1. C in Fd-3m, in biaxial tension in (100), equal strains in the plane, free along its normal: r²SCAN strain energy at 24% biaxial strain 1510.7 meV per atom, strain energy at 26% biaxial strain 1702.0 meV per atom, strain energy at 28% biaxial strain 1894.6 meV per atom, strain energy at 30% biaxial strain 2087.1 meV per atom, strain energy at 32% biaxial strain 2278.4 meV per atom
2. isolated Au adatom on an unsupported hBN monolayer: r2SCAN+rVV10 q at E_F = E_VBM + E_g/2 0.00 e
3. clean Si(001)-2×1, band of the rock of AsH2 bonded to Ge (one mode per cell) at the reacting site after the step AsH3(g) → AsH2* + H* (at neighbouring atoms of two dimers in one row (bare Ge and bare Ge)), 2.4 nm² cell: r2SCAN+rVV10 (remark: the product may have lower forms) vibrational frequency in the harmonic approximation 617 1/cm, ω_harm (D in place of H) 441 1/cm
4. polar o-phase of Hf0.75Zr0.25O2 (Pca2₁), 0 GPa, Hf24Zr8O64 quasirandom supercell, single configuration: DFT-LDA (remark: not checked against measurements) direction-averaged optical permittivity 5.25
5. Si0.5Ge0.5(100)-(2×1), with one H on each dimer atom, then modified (H replaced by F: 4.9 per nm²), recoil ejection of SiF3 from the surface, SiF3 launched as a whole along the outward normal, its Si having 1 bond to surface Ge and lying 0.89 Å below the outermost atom, 1.22 nm² surface cell, T = 0 K: RPBE on r2SCAN geometries (remark: not checked against measurements) single-point removal energy of neutral SiF3 with no geometry optimization 2.48 eV
6. NbSiAs in P4/nmm, r2SCAN structure: HSE product of bulk resistivity and electron mean free path for current along a, with constant mean free path 45.6 ×10⁻¹⁶ Ω m², (ρ₀λ)_c, constant mean free path 53.8 ×10⁻¹⁶ Ω m², resistivity scaling figure of merit ρλ (constant-λ approximation, from orientation-averaged σ) 48.0 ×10⁻¹⁶ Ω m²
7. F/NH-terminated amorphous Si3N4 (4.3 F nm⁻², 4.3 NH nm⁻²), reaction N-H* + RuO4 → N-RuO3(OH)*, 1.16 nm² periodic slab, gas held at 10 Pa: transition-state theory on HSE06-D3(BJ)//r2SCAN+rVV10 (remark: r2SCAN+rVV10 missed its lab check on sticking probabilities; a lower path may exist; a structure isn't fully relaxed; its edge-sharing tetrahedra may be unusually reactive; one patch of a glass that a learned potential made; the product can fall back, so it assumes a further step that takes 1 s; the slab has a lower form; with estimated vibrations) log10 of the net rate per site in s⁻¹ at 150 °C, for this reaction in the absence of competing ones -22.8, log10 of the net rate per site in s⁻¹ at 250 °C, for this reaction in the absence of competing ones -21.0, log10 of the net rate per site in s⁻¹ at 350 °C, for this reaction in the absence of competing ones -19.7, log10 of the net rate per site in s⁻¹ at 450 °C, for this reaction in the absence of competing ones -18.8
8. cubic ZnO (100) slab model (rock salt, Fm-3m, 12 cation layers, no substrate), adsorbate-free: r2SCAN+rVV10 (remark: not checked against measurements) tensile surface stress along the 3.01 Å in-plane lattice vector (compression negative) 4.28 N/m, surface stress perpendicular to the 3.01 Å cell edge (tensile positive) 4.27 N/m, shear surface stress abs(f_12) (axis 1 along the 3.01 Å lattice vector) 0.00 N/m
9. gas-phase reaction SiH3Me + HF → SiH3F + CH4: PBE0-D3(BJ) (remark: not checked against measurements; the barrier from the reactants' complex may be much higher) ΔH^‡ at 298 K for one step, referenced to isolated reactants 138.7 kJ/mol, ΔS^‡ of the elementary step at 298 K and 1 bar, vs. separated reactants -136 J/(mol K)
10. quartz (silica) in P3221, Sb substituting for Si, μ_tot(q = 0) = 1 μB, μ_tot(q = -1) = 0 μB, q = 0 in a metastable atomic configuration: HSE (remark: such values missed their lab check) full width at half maximum of the emission band at 0 K for electron capture at charge 0 0.61 eV, emission FWHM at 0 K for hole capture in charge state -1 0.59 eV
11. [Fe(C4H5NO2)(OH)(H2O)4]²⁺(aq), octahedral, sextet, ligand bound by 1 carbonyl O, protonated at amide N; ligand, in any protonation state: succinimidate: B3LYP-D4/C-PCM with no outer waters largest harmonic wavenumber 3816 1/cm
12. hydroxylated (0001) surface of hexagonal La2O3 with 10.0 OH groups per nm², Cl atom (in ClMoO2; bonded to Mo) of the adsorbed product of the step O-H* + MoO2Cl2 → O-MoO2Cl* + HCl, at a coverage of 0.83/nm²: r2SCAN on r2SCAN+rVV10 geometries (remark: one of several forms of this termination; the surface is metastable, as it has a lower form; the product may have lower forms; a little less sure, as it converged slowly) net Bader charge of the core-ionized chlorine atom, core-hole charge included 0.05 e, Bader electrons gained by the adsorbate upon core-hole creation (overestimates the charge transfer) 0.26